Compound  System  Theory  Remark  Result
Si(100) 2×1 with both atoms of every dimer bearing one H  etch step (*Ge)(*Si)(*SiH)SiF + HF(g) + H2O(g) → (*Ge)(*Si)SiF2 + *SiH2 + H2O(g) (HF breaking the Si-Si dimer bond, with H2O as the proton's relay; Ge in place of one of the site's Si neighbours), surface unit cell of 1.18 nm²  transition-state theory on RPBE//r2SCAN+rVV10  r2SCAN+rVV10 missed its lab check on barriers  log10 k (k in s⁻¹) at 25 °C, starting from the adsorbed state -12.1; log10 k (k in s⁻¹) at 250 °C, starting from the adsorbed state -2.2
otherwise H-covered Si(110)  reaction SiH2Cl2(g) → SiHCl2* + H* (dissociative adsorption) at two bonded surface atoms (bare Ge and bare Ge), 1.25 nm² cell  transition-state theory on r2SCAN+rVV10  this method missed its lab check on barriers  log10 k (s⁻¹) for barrier crossing from the adsorbed state, 800 °C 8.8; log10 k (s⁻¹) for barrier crossing from the adsorbed state, 1000 °C 9.2
α-cristobalite SiO$_2$(101) surface with 4.9 single silanols/nm²  etch step (*O)3ZrF + HF(g) → (*O)2ZrF2···*OH (HF adding across the Zr-O back bond; Zr in place of the reacting Si atom), 1.63 nm² supercell  transition-state theory on rev-vdW-DF2//r2SCAN+rVV10  r2SCAN+rVV10 missed its lab check on barriers; a lower adsorbed state, with the proton already passed, may exist; a lower path may exist  log₁₀ of the surface reaction rate constant k (s⁻¹) from the adsorbed state at 25 °C 6.8; log₁₀ of the surface reaction rate constant k (s⁻¹) from the adsorbed state at 250 °C 9.5; log₁₀ of the surface reaction rate constant k (s⁻¹) from the adsorbed state at 600 °C 10.9
β-Si3N4(0001) with 6.0 NH2 and 6.0 NH per nm²  reaction N-BCl2* + NH3 + NH3 → N-BCl(NH2)* + NH3·HCl (co-reactant's ligand exchange; following N-H* + BCl3 → N-BCl2* + HCl; the grafted B is bonded to one NH of the surface), 1.50 nm² cell  transition-state theory on ωB97M-V//r2SCAN+rVV10 with a CCSD(T) cluster correction  r2SCAN+rVV10 missed its lab check on barriers; the products lie above the transition state  log10 k (s⁻¹) for barrier crossing from the adsorbed state, 100 °C 5.7; log10 k (s⁻¹) for barrier crossing from the adsorbed state, 200 °C 7.2; log10 k (s⁻¹) for barrier crossing from the adsorbed state, 300 °C 8.2; log10 k (s⁻¹) for barrier crossing from the adsorbed state, 400 °C 8.8
clean Ge(001)-(2×1) apart from the reaction site  reaction In(CH3)2* → InCH3* + CH3* (decomposition of an adsorbed fragment; the group's CH3 moves to a surface Ge atom that is bonded to its site, and its In atom bonds to a surface Ge atom that is two bonds from its site) at neighbouring atoms of two dimers in one row (Ge-In(CH3)2 and Ge-CH3), surface cell area 2.56 nm²  transition-state theory on RPBE//r2SCAN+rVV10  r2SCAN+rVV10 missed its lab check on barriers; a lower path may exist; the surface rearranged as it relaxed  log10 of the rate coefficient for crossing the barrier, in s⁻¹, at 300 °C 5.7; log10 of the rate coefficient for crossing the barrier, in s⁻¹, at 400 °C 6.7; log10 of the rate coefficient for crossing the barrier, in s⁻¹, at 500 °C 7.4
Ir(111) with 1.0 F per nm² on its terrace  etch step *IrF3 + *F → IrF4(g) (the Ir is an adatom, and takes F from the terrace), 1.02 nm² cell  transition-state theory on r2SCAN+rVV10  not checked against measurements; a higher saddle may lie on the way; a structure isn't fully relaxed; the products lie above the transition state  log10 of the rate coefficient for barrier crossing in s⁻¹ at 25 °C -0.7; log10 of the rate coefficient for barrier crossing in s⁻¹ at 250 °C 4.9; log10 of the rate coefficient for barrier crossing in s⁻¹ at 600 °C 8.0
otherwise H-covered diamond(001)-2×1  reaction CH3* → CH2* + H* (decomposition of an adsorbed fragment; the group's H moves to a surface C atom that is bonded to its site) at the two atoms of one dimer (C-CH3 and bare C), 1.01 nm² cell  transition-state theory on rev-vdW-DF2//r2SCAN+rVV10  r2SCAN+rVV10 missed its lab check on barriers  log10 of the rate coefficient for crossing the barrier, in s⁻¹, at 700 °C 5.8; log10 of the rate coefficient for crossing the barrier, in s⁻¹, at 900 °C 7.0; log10 of the rate coefficient for crossing the barrier, in s⁻¹, at 1100 °C 7.9